Simulation summary

Task: estimate the transition-state theory on r2SCAN+rVV10 result for the reaction [C5H13O2Si]* + Ru(tmm)(CO)3 → [C5H13O2Si]Ru(tmm)(CO)2* + CO (Ru(tmm)(CO)3 = tricarbonyl(trimethylenemethane)ruthenium) at a full inhibitor layer of trimethoxy(propyl)silane (bound by Si(nPr)(OMe)3 + H* → SiC5H13O2* + CH4O; 2.5 per nm²), less one molecule per cell, on a-HfO2 with an OH site density of 6.7 sites/nm² (1.19 nm² surface unit cell, gas-phase pressure of 10 Pa) (remark: not checked against measurements; an unconfirmed saddle; one patch of a glass that a learned potential made; with estimated vibrations).
Answer: log10(r_net / s⁻¹) per site at 150 °C, competing reactions neglected -15.5, log10(r_net / s⁻¹) per site at 250 °C, competing reactions neglected -12.9 and log10(r_net / s⁻¹) per site at 350 °C, competing reactions neglected -11.1